Simulation summary

Compound & Case & Theory & Remark & Result \\
\hline
otherwise H-covered Si(001)-2×1 & reaction SiH2Cl2(g) → SiHCl2* + H* (dissociative adsorption) at neighbouring atoms of two dimers in one row (bare Si and bare Si), 2.36 nm² cell & transition-state theory on HSE06-D3(BJ)//r2SCAN+rVV10 & r2SCAN+rVV10 missed its lab check on barriers; a barrierless path may exist & log10[k(1000 °C)/s⁻¹], starting from the adsorbed state 12.2 \\
otherwise hydrogen-covered silicon (001)-(2×1) surface & reaction AsH2C(CH3)3(g) → AsHC(CH3)3* + H* (dissociative adsorption; AsHC(CH3)3 goes to the Si atom and H to the Ge atom) at the two atoms of one dimer (bare Si and bare Ge), lateral cell area of 2.36 nm² & transition-state theory on r2SCAN+rVV10 & this method missed its lab check on barriers & log10[k(400 °C)/s⁻¹], starting from the adsorbed state 9.1; log10[k(600 °C)/s⁻¹], starting from the adsorbed state 10.0; log10[k(800 °C)/s⁻¹], starting from the adsorbed state 10.5; log10[k(1000 °C)/s⁻¹], starting from the adsorbed state 10.9 \\
hydroxylated α-cristobalite SiO$_{2}$(101) with 4.9 single silanols per nm² & reaction O-AlMe(OiPr)* → O-AlMe(OH)* + MeCH=CH2 (alkene elimination; following O-H* + AlMe2(OiPr) → O-AlMe(OiPr)* + CH4; the grafted Al is bonded to one O and one OH of the surface), lateral cell area of 1.63 nm² & transition-state theory on rev-vdW-DF2//r2SCAN+rVV10 & not checked against measurements & log10 of the rate constant in s⁻¹ at 100 °C -10.4; log10 of the rate constant in s⁻¹ at 200 °C -5.4; log10 of the rate constant in s⁻¹ at 300 °C -2.2; log10 of the rate constant in s⁻¹ at 400 °C 0.1 \\